First-principles data

At the r2SCAN meta-GGA level, B2 Hf1 O6 Sr1 (R-3, rhombohedral) shows a Hf 5d orbital occupancy per atom of 1.7, a Hf 5d-band center vs. VBM (occupied states) of -3.49 eV, a B 2p orbital occupancy per atom of 1.0, a B 2p-band center vs. VBM (occupied states) of -4.20 eV, an O 2p orbital occupancy per atom of 5.0 and an O 2p-band center vs. VBM (occupied states) of -2.49 eV. At the r2SCAN meta-GGA level, SrCu2In5 (Immm) shows a Cu 3d orbital occupancy per atom of 9.7, a centroid of the occupied Cu 3d PDOS (EF = 0) of -3.47 eV, an In 5s orbital occupancy per atom of 1.2, a centroid of the occupied In 5s PDOS (EF = 0) of -5.66 eV, an In 5p orbital occupancy per atom of 2.3 and a centroid of the occupied In 5p PDOS (EF = 0) of -3.33 eV. According to r2SCAN meta-GGA, Hf3 Mn2 Rh1 (P4/mmm, tetragonal) has a Hf 5d orbital occupancy per atom of 3.1, a centroid of the occupied Hf 5d PDOS (EF = 0) of -2.26 eV, a Mn 3d orbital occupancy per atom of 6.0, a centroid of the occupied Mn 3d PDOS (EF = 0) of -1.25 eV, a Rh 4d orbital occupancy per atom of 8.3 and a centroid of the occupied Rh 4d PDOS (EF = 0) of -3.24 eV. According to r2SCAN meta-GGA, Al4 Au3 La2 Si2 (Cmmm, orthorhombic) has a La 5d orbital occupancy per atom of 2.2, a centroid of the occupied La 5d PDOS (EF = 0) of -2.41 eV, a La 4f orbital occupancy per atom of 0.2, a centroid of the occupied La 4f PDOS (EF = 0) of -1.91 eV, an Au 5d orbital occupancy per atom of 9.5 and a centroid of the occupied Au 5d PDOS (EF = 0) of -5.84 eV. At the r²SCAN+rVV10 level, C4H6CdN8S2 (P21/c) shows a Cd 4d orbital occupancy per atom of 10, a Cd 4d-band center vs. VBM (occupied states) of -7.43 eV, a C 2p orbital occupancy per atom of 2.7, a C 2p-band center vs. VBM (occupied states) of -6.06 eV, a N 2p orbital occupancy per atom of 3.1 and a N 2p-band center vs. VBM (occupied states) of -5.16 eV. At the r2SCAN meta-GGA level, Cl1 O4 S1 Tl1 Zn1 (P2_1/c, monoclinic) shows a Tl 6s orbital occupancy per atom of 2.0, a Tl 6s-band center vs. VBM (occupied states) of -2.18 eV, a Tl 6p orbital occupancy per atom of 0.5, a Tl 6p-band center vs. VBM (occupied states) of -2.80 eV, a Zn 3d orbital occupancy per atom of 10 and a Zn 3d-band center vs. VBM (occupied states) of -4.61 eV. At the r2SCAN meta-GGA level, Ag1 Al4 Ga1 S8 (P-42m, tetragonal) shows an Ag 4d orbital occupancy per atom of 9.8, an Ag 4d-band center vs. VBM (occupied states) of -2.71 eV, a Ga 4s orbital occupancy per atom of 1.0, a Ga 4s-band center vs. VBM (occupied states) of -8.57 eV, a Ga 4p orbital occupancy per atom of 1.7 and an Al 3p orbital occupancy per atom of 1.6. According to r2SCAN meta-GGA, Sr2PdPt (Fm-3m) has a Pd 4d orbital occupancy per atom of 9.7, a centroid of the occupied Pd 4d PDOS (EF = 0) of -2.21 eV, a Pt 5d orbital occupancy per atom of 9.5 and a centroid of the occupied Pt 5d PDOS (EF = 0) of -2.34 eV. At the r²SCAN+rVV10 level, Ca2 Cl9 Cs3 Sn1 (P-3m1, trigonal) shows a Cs 5p orbital occupancy per atom of 6.0, a Cs 5p-band center vs. VBM (occupied states) of -7.38 eV, a Sn 5s orbital occupancy per atom of 1.9, a Sn 5s-band center vs. VBM (occupied states) of -4.12 eV, a Sn 5p orbital occupancy per atom of 1.3 and a Cl 3p orbital occupancy per atom of 5.7. According to r2SCAN meta-GGA, Y5Ru2Bi (I4/mcm) has an Y 4d orbital occupancy per atom of 2.0, a centroid of the occupied Y 4d PDOS (EF = 0) of -1.89 eV, a Ru 4d orbital occupancy per atom of 7.6, a centroid of the occupied Ru 4d PDOS (EF = 0) of -1.86 eV, a Bi 6s orbital occupancy per atom of 1.6 and a centroid of the occupied Bi 6s PDOS (EF = 0) of -11.35 eV. According to r2SCAN meta-GGA, Ag1 La2 S5 Y1 (Cmc2_1, orthorhombic) has a S 3p orbital occupancy per atom of 4.7 and a S 3p-band center vs. VBM (occupied states) of -3.02 eV. At the r2SCAN meta-GGA level, Al2 Pd3 Y1 (P6_3/mmc, hexagonal) shows an Y 4d orbital occupancy per atom of 1.9, a centroid of the occupied Y 4d PDOS (EF = 0) of -2.58 eV, a Pd 4d orbital occupancy per atom of 9.3, a centroid of the occupied Pd 4d PDOS (EF = 0) of -3.76 eV, an Al 3p orbital occupancy per atom of 2.2 and a centroid of the occupied Al 3p PDOS (EF = 0) of -3.39 eV.